Calculated properties

| Compound | Space group | Case | Method | Unit-cell parameter a [Å] | Calculated density [g/cm³] | Average nearest-neighbor distance [Å] | Minimum first-shell distance around S [Å] | First-shell S bond distance (max.) [Å] | Volumetric change [%] |
|---|---|---|---|---|---|---|---|---|---|
| B2CS | #160 | pressure: 4.5 GPa | DFT-PBEsol | 2.878 | 3.141 | 1.676 | 1.883 | 1.883 | -2.813 |